Compound & Symmetry & Method & m$_h$* (∥ c) [m₀] & a-axis hole mass m$_h$,a [m₀] \\
\hline
Ca3O2(AsO4) & Cmc21 & r2SCAN & 1.7 & 6.7 \\